DFT results

CV₂, thin film exposing the (110) face, ca. 7 Å thick, outermost vanadium exchanged for molybdenum / r2SCAN meta-GGA / vacuum work function 3.40 eV
RuFeP₄ in P2/m, No. 10, (110) slab, 4.9 Å slab / DFT (PBEsol) (remark: doubtful) / vacuum work function 4.57 eV
Nb₈W₂Mo in C2/m, No. 12, (001) slab, 12.2 Å slab / DFT (PBEsol) / vacuum work function 3.99 eV
Ca₂Au₃Al₄Si₂ in Cmmm, No. 65, (110) slab, 4.1 Å slab / vdW-DF-cx / vacuum work function 3.71 eV
Mn₃Ge in P6₃/mmc, No. 194, (101̄1) slab, 9.0 Å slab / DFT (PBEsol) (remark: doubtful) / vacuum work function 3.90 eV
TaCu₂Zn₃ in P4/mmm, No. 123, (110) slab, 6.0 Å slab / r2SCAN+SOC / vacuum work function 4.51 eV
CoAu₂AgIn in P3m1, No. 156, (112̄0) slab, 8.7 Å slab / HISS (remark: doubtful: the cells may differ in a second way, such as a distortion that only some of them made, so their differences needn't come from the stated change) / vacuum work function 4.52 eV
V3GaC in Cmcm, (110) surface, 8.5 Å film / HSE06 hybrid DFT / vacuum work function 3.54 eV
HfNiGe₂ in P4/nmm, No. 129, (100) slab, 3.8 Å slab / SOGGA / vacuum work function 4.54 eV
Hf₂NiGeSi in C2/m, No. 12, (010) slab, 5.8 Å slab / r2SCAN meta-GGA / vacuum work function 4.36 eV
Pd2Au6Al in C2/m, (100) surface, 21.1 Å film / r2SCAN+SOC / vacuum work function 4.97 eV
ZrTiSi, thin film exposing the (001) face, thickness ≈ 7 Å, indices referred to the ordered cell, Nb substituted for the outermost Zr / MS-PBEl / vacuum work function 3.89 eV
SrMgLaIn in P4mm, (110) surface, 5.6 Å film / MVS / vacuum work function 2.82 eV
Ti₂AgAl₃ in P3m1, No. 156, (112̄0) slab, 8.7 Å slab / HSE06 hybrid DFT / vacuum work function 3.74 eV
LaYBi in P4/nmm, No. 129, (100) slab, 9.2 Å slab / r2SCAN+SOC / vacuum work function 3.13 eV
Ag₂Cu₇ in C2/m, No. 12, (100) slab, 20.8 Å slab / r2SCAN meta-GGA / vacuum work function 4.38 eV